Calculated properties

| Compound | Space group | System | Method | Remark | Result |
|---|---|---|---|---|---|
| hexagonal zirconium (Zr) | P6<sub>3</sub>/mmc, hexagonal | vacancy-mediated germanium diffusion, substitutional on the Zr site, paired with V_Zr | PBEsol on r2SCAN geometries | the same calculation in r2SCAN missed its lab check on differences between solutes | intrinsic diffusion activation energy (equilibrium vacancies) 3.13 eV; activation energy of diffusion at a fixed vacancy concentration 0.96 eV |
| cubic gold (Au) | Fm-3m, cubic | vacancy-mediated sodium diffusion, substitutional on the Au site, paired with V_Au | r2SCAN meta-GGA | this method missed its lab check on differences between solutes | intrinsic diffusion activation energy (equilibrium vacancies) 0.88 eV; activation energy of diffusion at a fixed vacancy concentration 0.45 eV |
| hexagonal niobium nitride (NbN) | P-6m2, hexagonal | vacancy-mediated chromium diffusion, Nb-substitutional, in a pair with V_Nb, rich limits at Δμ<sub>i</sub> = 0 or zero vacancy formation energy, whichever is reached first, without other compounds | PBEsol on r2SCAN geometries | the same calculation in r2SCAN missed its lab check; diffusion in real samples may be far faster | diffusion activation energy at the equilibrium vacancy concentration under Nb-rich conditions 6.67 eV; diffusion activation energy at the equilibrium vacancy concentration under N-rich conditions 4.01 eV |
| trigonal diniobium nitride (Nb<sub>2</sub>N) | P-31m, trigonal | vacancy-mediated cadmium diffusion, Nb-substitutional, in a pair with V_Nb, rich limits at Δμ<sub>i</sub> = 0 or zero vacancy formation energy, whichever is reached first, without other compounds | PBEsol on r2SCAN geometries | the same calculation in r2SCAN missed its lab check; diffusion in real samples may be far faster | diffusion activation energy at the equilibrium vacancy concentration under Nb-rich conditions 6.26 eV; diffusion activation energy at the equilibrium vacancy concentration under N-rich conditions 4.65 eV |
| tetragonal Ru<sub>2</sub>Al<sub>3</sub> | I4/mmm, tetragonal | vacancy-mediated calcium diffusion, Ru-substitutional, in a pair with V_Ru, rich limits at Δμ<sub>i</sub> = 0 or zero vacancy formation energy, whichever is reached first, without other compounds | PBEsol on r2SCAN geometries | the same calculation in r2SCAN missed its lab check; diffusion in real samples may be far faster | diffusion activation energy at the equilibrium vacancy concentration under Ru-rich conditions 4.78 eV; diffusion activation energy at the equilibrium vacancy concentration under Al-rich conditions 3.10 eV |
| hexagonal vanadium aluminum carbide (V<sub>2</sub>AlC) | P6<sub>3</sub>/mmc, hexagonal | vacancy-mediated scandium diffusion, substitutional on the Al site, paired with V_Al | r2SCAN meta-GGA | this method missed its lab check; an upper bound; diffusion in real samples may be far faster | diffusion activation energy at the equilibrium vacancy concentration, bulk Al reference 3.89 eV |
| hexagonal tantalum nitride (TaN) | P-6m2, hexagonal | vacancy-mediated zinc diffusion, N-substitutional, in a pair with V_N, rich limits at Δμ<sub>i</sub> = 0 or zero vacancy formation energy, whichever is reached first, without other compounds | RPBE on r2SCAN geometries | the same calculation in r2SCAN missed its lab check; may not be converged with the cell's size; diffusion in real samples may be far faster | diffusion activation energy at the equilibrium vacancy concentration under Ta-rich conditions 4.74 eV; diffusion activation energy at the equilibrium vacancy concentration under N-rich conditions 6.63 eV |
| tetragonal titanium trialuminide (TiAl<sub>3</sub>) | I4/mmm, tetragonal | vacancy-mediated beryllium diffusion, Al-substitutional, in a pair with V_Al, rich limits at Δμ<sub>i</sub> = 0 or zero vacancy formation energy, whichever is reached first, without other compounds | r2SCAN meta-GGA | this method missed its lab check; diffusion in real samples may be far faster | diffusion activation energy at the equilibrium vacancy concentration under Ti-rich conditions 3.11 eV; diffusion activation energy at the equilibrium vacancy concentration under Al-rich conditions 3.69 eV |